Simulation summary

* 4H-SiC, manganese substitutional on silicon, 4H polytype, quasi-cubic (k) Si site, charge +1, 2 unpaired electrons, no free-carrier scattering, 1e20 defects/cm³: HSE06 (partly with r2SCAN force constants) + T-matrix and Boltzmann transport (remark: the same calculation in r2SCAN missed its lab check on dopants that give free carriers; the defect's scattering is probably a little low; leaves out scattering by the defect's spin or reorientation; from a small supercell, whose images affect the defect strongly) in-plane (⊥ c) lattice thermal conductivity at room temperature 256 W/(m·K), phonon thermal conductivity parallel to the c-axis at room temperature 223 W/(m·K)
* hydroxylated (101) face of α-cristobalite (SiO2) bearing 4.9 Q³ silanols per nm², etch step (*O)3SiCl + H2O(g) → (*O)3Si(OH) + HCl(g) (H2O replacing Cl), 1.63 nm² cell: r2SCAN+rVV10 final-state length of the newly formed Si–O bond 1.63 Å
* AlN, boron interstitial, charge +1: r²SCAN B self-force constant along the softest principal axis 6.2 eV/Å², on-site force constant of B along the intermediate principal axis 6.2 eV/Å², maximum principal value of the onsite force-constant tensor Φ_ii of the boron atom 77.7 eV/Å²
* surface reaction O2(ad) → 2 O(ad) on Ru(0001) with coadsorbed C2H5 (2.9 nm⁻²), 1.02 nm² cell: harmonic transition-state theory on optB88-vdW//rev-vdW-DF2 (remark: the same calculation in rev-vdW-DF2 missed its lab check on clean surfaces' barriers; the layer rearranges into a higher form than its reference, and a lower one may exist; the search may have missed a lower arrangement of the layer; no saddle, as the path falls straight to the products) log10 k_b (s⁻¹ per site, unit coverages) at 300 °C -19.4
* Si(100)-(2×1):NH2,H (one pair per dimer, NH2 confined to one side of the dimer row), reaction C4H9S* → C4H8 + SH* at a full inhibitor layer of butanethiol (bound by BuSH + NH2* → C4H9S* + NH3; 3.4 per nm²), 1.18 nm² cell: HSE06-D3(BJ)//r2SCAN+rVV10 (remark: r2SCAN+rVV10 missed its lab check on layers' densities and losses) activation energy 2.76 eV, reaction energy with products adsorbed 0.90 eV, reaction energy with products at infinite separation 1.38 eV, byproduct desorption energy, E_des 0.48 eV
* gas-phase reaction Al(NH2)2(NMe2) → Al(NH2)2 + NMe2: ωB97M(2)//PBE0-D3(BJ) (remark: not checked against measurements) bond dissociation enthalpy at 298 K 388.8 kJ mol⁻¹
* amorphous Ga2O3, Ga atom (bonded to 4 O; 3.73 Å from the defect) at an O vacancy (charge 0; the missing O was bonded to 3 Ga; nearest metals Ga at 1.3 Å, Ga at 1.8 Å, Ga at 1.9 Å, Ga at 3.2 Å and Ga at 3.4 Å): LAK on r2SCAN geometries (remark: such values missed their lab check; a learned potential made the glass; includes a lasting rearrangement of the glass) ⁷¹Ga quadrupole coupling constant (C_Q) -18.2 MHz
* wurtzite-type ZnO with magnesium substituted on 50% of the cation sites, (0001) film at -2% biaxial strain, one quasi-random Zn24Mg24O48 cell, lowest unconstrained path found for polarization reversal in 48 formula units: r²SCAN (remark: not checked against measurements) barrier height for polarization switching 60.3 meV per formula unit